Calculated properties

We ran LAK on r2SCAN geometries on an O atom (bonded to 3 In and 1 Zn; 3.86 Å from the defect) at interstitial H (charge +1; as a hydroxyl; nearest metals Zn at 2.5 Å, In at 2.7 Å, In at 2.8 Å, In at 2.8 Å and In at 3.4 Å) in amorphous In-Ga-Zn oxide (In:Ga:Zn = 10:1:1) (remark: such values missed their lab check; a learned potential made the glass) and found that its ¹⁷O QCC (C_Q) is 3.86 MHz.
We ran TASK on r2SCAN geometries on Zn2SnO4 (P4122) with Zr on 6.25% of the Zn sites (1.5×10²¹ cm⁻³) (periodic array of neutral dopants, site beside 6 O, at the undoped r2SCAN lattice, site symmetry 2, no spin-orbit coupling) (remark: the same calculation in HSE06 missed its lab check; another form is close in energy, and other methods may prefer it) and found that its theoretical host band gap change from the same number of free electrons alone (jellium countercharge, no dopant atoms) is -0.104 eV, its absorption-edge blueshift for the pristine host with as many added electrons and a uniform compensating background is 1.736 eV, its optical mass of the pristine host at the same free-electron density with compensating jellium is 0.607 m_0 and its bare free-carrier plasmon energy of the impurity-free host with the same number of added electrons in jellium is 2.65 eV.
When SiH₃Cl(ads) → SiH₃(ads) + Cl(ads) on Si-terminated tetragonal WSi₂(112), CO-precovered at 9.6 nm⁻² (1.24 nm² cell) is calculated with RPBE//rev-vdW-DF2 (remark: the surface itself rearranges; the layer rearranges into a lower form than its reference; an adsorbed state may be short-lived; the layer has a lower arrangement that the search missed; counts from the reactant's rearranged layer; the top may be too high, as its layer is in a higher form than the reactant's; the search may have missed a lower arrangement of the layer; may include a further rebuilding of the surface; the layer is metastable; the reactant is unbound in this method, so this means little), the reaction barrier measured from the adsorbed reactant is 2.06 eV.
We ran ωB97M-V/C-PCM//B3LYP-D4 on the aqueous cleavage of the Si-N bond of SiCl(OH)2-NHSiH3 (a cluster model of nitride with leftover Cl) by HF with H3PO4 (3 further explicit waters, etchant at 1 mol/L, its parts already together, associative path) (remark: this method missed its lab check) and found that its free energy of the pre-reaction complex with respect to the isolated reactants at 25 °C is 15.6 kJ/mol, its relative free energy ΔG of the adduct IM1 at 25 °C (separated reactants taken as zero) is 52.9 kJ/mol, its ΔG of the second intermediate vs. separated reactants (adduct, 25 °C) is 14.2 kJ/mol, its ΔG of TS3 vs. separated reactants (Si-F bond forming, 2 H transfers, 25 °C) is 44.5 kJ/mol, its free energy of adduct intermediate IM3 with respect to the isolated reactants at 25 °C is -17.0 kJ/mol and its ΔG_TS4 relative to the sum of the isolated reactants (Si-O scission, T = 25 °C) is 29.4 kJ/mol.
We ran transition-state theory on r2SCAN+rVV10 on the reaction La-O + CH3OH → La-OCH3 + H-O of one molecule with one La-O bond in amorphous La2Si2O7 (at one 2.36 Å bond picked for a low transition state, with the attacked La bonded to 6 O, and the leaving O to 1 Si and 2 La at angles of 101° and 165° to the bond) (remark: not checked against measurements; a learned potential made the glass; other bonds change too; may be several orders of magnitude too high; the search is unsure in glasses with a metal; no tunnelling or back reaction) and found that its common logarithm of the rate constant in s⁻¹ at T = 25 °C, given a molecule neighboring the bond is 6.1 and its log10 of the rate in s⁻¹, normalized per bond, at the equilibrium gas loading for 1 bar and 25 °C is 6.1.
We ran HSE06 on r2SCAN geometries on an In atom (bonded to 6 O; 3.98 Å from the defect) at an O vacancy (charge +2; the missing O was bonded to 2 In, 1 Ga and 1 Zn; nearest metals Ga at 1.6 Å, Zn at 2.1 Å, In at 2.6 Å, In at 2.8 Å and Zn at 3.4 Å) in amorphous multicomponent oxide with In, Ga and Zn cations in a mole ratio of 2:1:2 (remark: such values missed their lab check, which had only other elements; a learned potential made the glass) and found that its ¹¹⁵In NMR quadrupolar coupling parameter C_Q is -200 MHz.
We ran RPBE on r2SCAN+rVV10 geometries on a shorted capacitor of polar (Pca21) Hf0.5Zr0.5O2 (001) between Ti-ended TiN(111) electrodes (8 cation planes thick, ordered alloy, rock-salt TiN strained to fit the film, abrupt single-domain model, polarization counted from cubic fluorite, with Nb in place of the metal of the electrode's first plane at its top interface, polarized away from the top interface) (remark: not checked against measurements; the film became distorted at an interface) and found that its electric field across the film thickness (negative when opposing the polarisation) is -3.1 MV/cm.
When the C_Si point defect near the Si₃N₄/Si(001) interface (3.8 Å into the Si from interface 1) is calculated with r2SCAN (remark: one site in one model; shallow levels aren't counted), the charge state stable for all Fermi levels in the Si band gap is 0.00 e.
We ran harmonic transition-state theory on rev-vdW-DF2 on Al(CH₃)₃* → Al(CH₃)₂* + CH₃* over CoAl(110) terminated by Al and Co, PF₃ precoverage 3.3 nm⁻² (0.91 nm² cell) (remark: this method missed its lab check on clean surfaces' barriers; it may split as it lands; no saddle, as the path falls straight to the products; DFT didn't follow the whole path) and found that its 200 °C forward rate constant, log10(k/s⁻¹) is 10.9, its 300 °C forward rate constant, log10(k/s⁻¹) is 11.3 and its 400 °C forward rate constant, log10(k/s⁻¹) is 11.6.
We ran r2SCAN on a Bi atom occupying a B lattice site in zinc blende AsB (in its lowest form at each charge) (remark: not checked against measurements) and found that its triply degenerate eigenvalue of the elastic dipole tensor (q = +2, EF = Ev, > 0 for dilatation of the crystal) is 26.0 eV.
We ran r2SCAN+rVV10//rev-vdW-DF2 on SiH₂I on the Si-terminated (112) surface of tetragonal MoSi₂ bearing 1.8 C₆H₆ species per nm² (1.65 nm² cell) (remark: the same calculation in rev-vdW-DF2 missed its lab check on clean surfaces; the clean surface's cell may differ in width) and found that its shift in adsorption energy vs. the clean surface (positive if weaker) is 0.08 eV.
We ran PBEsol (partly with r2SCAN force constants) + T-matrix on the P interstitial in GaN (neutral, 1 unpaired electron) (remark: not checked against measurements; leaves out scattering by the defect's spin or reorientation; from a small supercell, whose images affect the defect strongly) and found that its frequency of the lowest phonon-scattering resonance, sharp or broad, determined from scattering phase shifts is 3.1 THz.
We ran r2SCAN on ZrO₂ in the tetragonal P42/nmc phase with 9.38% lanthanum and 9.38% vanadium substitution on the cation sublattice (stress-free, one quasi-random Zr26La3V3O64 cell) (remark: not checked against measurements; the tetragonal cell is distorted, and is tetragonal only on average) and found that its average ion-clamped dielectric constant ε∞ is 5.13.
When iridium impurity atoms dissolved in hexagonal NV (P6̄m2) (rich limits set by the pure elements or spontaneous vacancies, ignoring other compounds) is calculated with PBEsol on r2SCAN geometries (remark: the same calculation in r2SCAN missed its lab check; may not be converged with the cell's size; this route is in doubt), the equilibrium activation energy for diffusion by the N vacancy mechanism, relative to its most stable site (V-rich limit) is 5.98 eV and the activation energy for N-vacancy-mediated diffusion at equilibrium under N-rich conditions, referenced to the most stable site is 14.25 eV.
When C substituting for Si close to the interface between SiO₂ and 4H-SiC(11̄00) (5.8 Å into the amorphous SiO2 from interface 1, at a site bonded to 4 O, Fermi level at the VBM of 4H-SiC, against graphite and Si) is calculated with HSE06 (remark: one site in one model; includes a wider rearrangement of the stack; not converged with the cell's size; not checked against measurements), the ΔHf (q = 0) is 7.38 eV.
When the band of the bend of NH bonded to two Si (the higher in wavenumber of 2 such; 2 modes per cell) at the reacting site after the step N-H* + N-Hf(NH2)3* → (N)2Hf(NH2)2* + NH3 (earlier: HfCl4 binds at N-H and loses Cl as HCl, then NH3 replaces the grafted group's Cl with NH2, releasing HCl (three times)) on β-Si3N4(0001) with 6.0 NH2 and 6.0 NH per nm² (1.5 nm² cell) is calculated with r2SCAN+rVV10 (remark: such values missed their lab check in r2SCAN+rVV10; the product may have lower forms), the harmonic vibrational frequency (intensity-weighted average) is 1181 cm^-1 and the ω_harm (D in place of H) is 999 cm^-1.
We ran ωB97M-V//ωB97X-D3(BJ) on the gas-phase adduct of MoCl₂F₃ with HF preceding protonolysis to MoClF₄ and HCl (doublet) (remark: not checked against measurements) and found that its enthalpy relative to the separated reactants at 298 K is -37.1 kJ/mol.
We ran r2SCAN ΔSCF on an N atom (bonded to 6 Ta at 2.17 to 2.29 Å; bonded to the added Ta; in the electrode's outer plane) at Ta on Al's site (2.4 Å into the amorphous Al2O3 from the electrode's outer plane) in a stack of amorphous Al2O3 between TaN(001) electrodes with 4.8 more O per nm² (remark: atoms' shifts narrowly missed their lab check; one small model of the interface; the stack has a lower, rebuilt form) and found that its N 1s CEBE (zero at EF, scale calibrated to one measured line) is 397.86 eV and its N 1s core-electron binding energy (CEBE) minus its mean inside the electrode without the defect is -0.29 eV.
When an interface-adjacent In vacancy in the Al₂O₃/In₀.₅Ga₀.₅As(001) heterostructure with a cation-terminated In₀.₅Ga₀.₅As surface (9.3 Å into the In0.5Ga0.5As from interface 2, the lower cation-terminated (001) face of In0.5Ga0.5As against Al2O3, at a site bonded to 4 As) is calculated with r2SCAN (remark: one site in one model; one charge is only metastable; the defect moves or rebonds away from this site; not converged with the cell's size; the same calculation in HSE06 missed its lab check), the ε(+1/0) − E_VBM, In₀.₅Ga₀.₅As is 0.42 eV and the ε(0/-1) − E_VBM, In₀.₅Ga₀.₅As is -0.09 eV.
We ran r2SCAN+rVV10 on a PtSe₂-supported PtSSe layer (Se-Pt-S bottom to top) under the AbC AcB → AbC BaC sliding transition (sites lettered from the bottom, anions in capitals, strained to a common lattice) (remark: not checked against measurements) and found that its unit cell length a is 3.646 Å, its biaxial lattice strain on PtSe₂ is -1.12 %, its biaxial strain of the PtSSe (Se-Pt-S from the bottom) layer is 1.09 %, its unsigned potential step across a free-standing PtSSe layer on this lattice is 0.736 V, its change in the vacuum-to-vacuum electric potential difference, top minus bottom is -157.7 mV and its switchable 2D polarization (half the absolute change in out-of-plane dipole moment per unit area) is 0.698 pC/m.
When gaseous Rh(EtCp)(cod) (name: (1,5-cyclooctadiene)(ethylcyclopentadienyl)rhodium) is calculated with G0W0@ωB97X-D3(BJ)//ωB97X-D3(BJ) (remark: not checked against measurements), the ionisation energy of occupied level 13, counted from the highest, degenerate levels grouped is 13.6 eV, the ionisation energy of occupied level 14, counted from the highest, degenerate levels grouped is 13.8 eV, the ionisation energy of occupied level 15, counted from the highest, degenerate levels grouped is 14.1 eV, the ionisation energy of occupied level 16, counted from the highest, degenerate levels grouped is 14.4 eV, the ionisation energy of occupied level 17, counted from the highest, degenerate levels grouped is 14.9 eV and the ionisation energy of occupied level 18, counted from the highest, degenerate levels grouped is 15.3 eV.
When the band of the bend of OH bonded to two Zn (one mode per cell) at the reacting site before the step O-H* + HfCl4 → O-HfCl3* + HCl on amorphous InGaZnO₄ slab bearing 6.9 OH per square nanometer of surface (1.2 nm² cell) is calculated with r2SCAN+rVV10 (remark: such values missed their lab check in r2SCAN+rVV10; one small patch, and a learned potential made the glass), the band position (harmonic approximation) is 766 cm^-1 and the ω_harm (D in place of H) is 567 cm^-1.
We ran LAK with a full core hole on r2SCAN geometries on an O atom (neighbours Zn at 1.92 Å (which has 4 O), In at 2.04 Å (4 O), In at 2.07 Å (5 O)) in a-In-Zn-O (cation ratio In:Zn = 5:1) (defect-free, quenched sample 4, 1 eV broadening, energy scale calibrated to ZnO's measured peak) (remark: not checked against measurements; a learned potential made the glass) and found that its O K-edge σ_abs at peak 1 of 4 is 1.05 Mb, its σ_peak (O K-edge, 2nd of 4 peaks) is 0.57 Mb, its σ_peak (O K-edge XAS, peak 3 of 4) is 0.61 Mb and its cross section at the 4th of 4 maxima in the O K-edge XANES is 0.45 Mb.
When the band of the bend of OH bonded to Si (mixed with the Si-O stretch of OH bonded to Si; motion of the slab's own bonds; the higher in wavenumber of 2 such; 2 modes per cell) at the reacting site before the step O-SiMe3* + Sn(NMe2)4 → O-Sn(NMe2)3* + SiMe3(NMe2) (earlier: SiMe3(NMe2) binds at O-H and loses NMe2 as HNMe2) on α-cristobalite SiO2(101) with 4.9 single silanols per nm² (1.6 nm² cell) is calculated with rev-vdW-DF2 (remark: such values missed their lab check in r2SCAN+rVV10), the harmonic vibrational frequency (intensity-weighted average) is 960 cm^-1.
When a regular Hf-O bond near the interface of HfO2 on Ge(001) (1.8 Å into the amorphous HfO2 from interface 1, the upper (001) face of Ge against HfO2, total charge 0, reaction: among the atoms of Hf-O + H2O, a step that breaks Ge-Ge, O-Hf, O-Hf, Hf-O and O-H and forms Ge-O, Hf-O, Hf-O and O-H) is calculated with HSE06 (remark: one path at one site in one model; a more direct path may be much lower; an end point may not be fully relaxed; the path dips below its start; not checked against measurements), the forward activation energy is 1.51 eV.
We ran HSE06 on C on O's site next to Sr on Hf's site in HfZrO4 (Pc) (an ordered alloy, in its lowest form at each charge) (remark: its two charges lie on unlike sites or axes; not checked against measurements) and found that its acceptor ionization energy (0/−1) is 3.41 eV, its pressure coefficient of the energy separation from the VBM up to the (0/-1) level is -7 meV/GPa and its ∂(E_CBM − ε(0/-1))/∂P is 18 meV/GPa.
When cyclo[CCHCHCHCH] adsorbed on Si-terminated NiSi2(111) precovered with 15.6 Si per nm² (1.15 nm² cell) is calculated with rev-vdW-DF2 (remark: the surface itself rearranges; the layer rearranges into a lower form than its reference), the closest C(ads)–Si(surf) contact is 1.89 Å, the largest C-C bond length inside the adsorbate is 1.52 Å and the longest C–H bond in the adsorbed species is 1.10 Å.
When F on P's site in InAl3P4 (P-43m) (an ordered alloy) is calculated with r2SCAN, the F–Al nearest-neighbour bond length for charge +2 is 1.92 Å, the off-center displacement of F (charge state +2) is 0.84 Å, the F–Al nearest-neighbour bond length for charge 0 is 1.88 Å and the off-center displacement of F (charge state 0) is 1.25 Å.
When Zn3 cluster adsorbed on the bare theta-TaN(0001) surface with Ta termination (lowest form found, unreacted with the surface) is calculated with r2SCAN+rVV10 (remark: this method missed its lab check; the program warned about an electronic state; the slab's magnetism may be an artefact), the energy gain per atom on clustering of isolated adatoms (positive if clustering is favorable) is -0.03 eV, the energy required to detach a single atom from the cluster onto the bare surface as an isolated adatom is 0.02 eV, the formation energy per atom relative to the bulk metal is -0.55 eV and the energy released per atom on forming the adsorbed cluster from free gas-phase atoms (positive if exothermic) is 2.24 eV.
When an intermediate of the gas-phase ligand exchange Ru(CH3)Cp(CO)2 + GeH4 → RuHCp(CO)2 + GeH3CH3 (singlet, whose only reacting bonds are the old Ru-C and the new Ru-H) is calculated with ωB97M-V//ωB97X-D3(BJ) (remark: not checked against measurements), the enthalpy relative to the separated reactants at 298 K is 178.6 kJ/mol.
When bond cleavage in CH₃NH* to yield CH₃* and NH* on the Si-terminated HfSi(210) slab (bulk cell with b < c < a) is calculated with r2SCAN+rVV10//rev-vdW-DF2 (remark: not checked against measurements), the reaction energy for separately adsorbed reactants and products is -0.88 eV.
When the gas-phase protolysis Ru(CH2CHCH2)2(cod) + CH3OH → Ru(CH2CHCH2)(CH3O)(cod) + CH3CHCH2 (cod: 1,5-cyclooctadiene) is calculated with r2SCAN-D4//ωB97X-D3(BJ) (remark: the same calculation in ωB97M-V missed its lab check on transition metals' reaction enthalpies), the ΔrH(298 K) is 44.8 kJ/mol.